DFT results

Task: estimate the HSE06 ΔSCF on r2SCAN geometries result for the point defect Ba_Hf in monoclinic HfO2 in P21/c, no. 14 (charge -2, atom: Hf with 7 O at 2.01 to 2.36 Å, 3.4 Å from the defect) (remark: such values missed their lab check, which had only other elements; the frozen core may make Hf's shifts 10 to 20% too large).
Answer: core-level Hf 4f binding-energy shift (relative to the perfect crystal) -0.64 eV

Q: What does r2SCAN ΔSCF on HSE06 geometries give for a Hf atom (bonded to 6 O at 1.92 to 2.20 Å; 5.3 Å from the defect's centre; 1.2 Å into the monoclinic HfO2 from the interface) at interstitial H (charge +1; 1.5 Å into the amorphous SiO2 from the interface) in a stack of monoclinic HfO2(001) on amorphous SiO2 (remark: atoms' shifts narrowly missed their lab check; one small model of the interface; the frozen core made Hf's shifts 21% too large in test molecules)?
A: The core-level Hf 4f binding-energy shift (relative to the mean line inside the monoclinic HfO2 without the defect) is -0.05 eV.

Q: What does PBEsol ΔSCF on r2SCAN geometries give for a Hf atom (bonded to 7 O at 2.08 to 2.26 Å; 5.5 Å into the monoclinic HfO2(010) from the electrode's outer plane) in a stack of m-phase HfO2(010) film between TiN(001) contacts with 7.5 added oxygen atoms per square nanometer (remark: atoms' shifts narrowly missed their lab check; one small model of the interface; the shift's zero is unsure by a few tenths of an eV; the frozen core made Hf's shifts 21% too large in test molecules)?
A: The core-level Hf 4f binding-energy shift (relative to the mean line 3 to 5.5 Å from the metal in the monoclinic HfO2(010)) is 0.25 eV, the initial-state part of the Hf 4f shift (relative to the mean line 3 to 5.5 Å from the metal in the monoclinic HfO2(010)) is 0.19 eV and the final-state (screening) part of the Hf 4f shift (relative to the mean line 3 to 5.5 Å from the metal in the monoclinic HfO2(010)) is 0.06 eV.